Calculated properties

According to r2SCAN+rVV10, MgZnBe2Te4 in C2221 has an average volume per atom of 27.4 Å³/atom. According to r2SCAN, Ba3Sr2BiCuTi5O18 in P3m1 has a ΔHf of -2.98 eV atom⁻¹. At the r2SCAN+rVV10 level, La2RuIr5 in P-3m1 (remark: the magnetic order is undecided) shows a maximum local magnetic moment of 0.86 Bohr magnetons, a saturation magnetization of 0.08 T, an abs(P(EF)) of 15 % and a min(E_non-FM) − EFM of 0.0 meV per magnetic atom. According to r2SCAN, NiPtBe2(331) in Fm-3m (spin polarisation off) has a surface energy per unit area of 2.27 J/m2. According to a learned potential, on a structure that the potential relaxed and DFT didn't, La4Ni2GaSi3BrF in R3m has an equilibrium volume V0 from ML force field relaxation only (no DFT relaxation) of 22.00 Å³/atom, a formation energy from a machine-learning potential on its own relaxed structure without DFT relaxation of -1.309 eV atom⁻¹ and an energy relative to competing phases from a machine-learning potential, on a geometry optimized with the potential but not with DFT of 58 meV/atom. At the r2SCAN level, the (013) surface of La2Si3 in Imm2 (remark: on the LaSi side of (013), with the saddle 0.12 eV below the gas) shows a r²SCAN barrier height Eb for dissociative chemisorption of gaseous N2 of 0.00 eV. According to r2SCAN+rVV10, ZrCl4 in P21212 has a modulus of rigidity of 8 GPa and a modulus of elasticity of 21 GPa. At the HSE06 level, ScAlO3 perovskite in Pnma shows a B (HSE06) of 229 GPa, a G_HSE06 of 131 GPa and a Young's modulus E from the HSE06 hybrid functional of 330 GPa. In experiments on it, the bulk modulus is 218 GPa (GdFeO3-type perovskite, isothermal, from high-pressure compression) and the shear modulus is 140 GPa (perovskite, isotropic aggregate). At the r2SCAN level, double perovskite LiLa2TaO6 shows a modulus of rigidity of 57 GPa and a modulus of elasticity of 145 GPa. According to r2SCAN, Ge3Se5 in P-3m1 has an average volume per atom of 23.4 Å³/atom. According to r2SCAN, Cu3TaSe2S2 in F-43m has a theoretical band-gap energy of 1.91 eV. According to r2SCAN, Sr2BiAlO6 in R-3 (remark: no self-trapped carrier was found) has an EST (electron) of 0.00 eV. According to learned potential, on a structure that it relaxed and DFT didn't, Nb2VTe4(101) in C2/m (slab: large) has an E_ads(N) from an ML potential on its own relaxed geometry without DFT relaxation of 0.76 eV. At the r2SCAN level, Fe6CoAu2 in P4/nmm shows a modulus of rigidity of 47 GPa and a modulus of elasticity of 129 GPa. At the r2SCAN+rVV10 level, Mn2GeTe4 olivine(100) shows a workfunction of 5.01 eV. According to r2SCAN, MgS2O7 in P-1 has an ion-clamped dielectric constant (r²SCAN) of 2.23.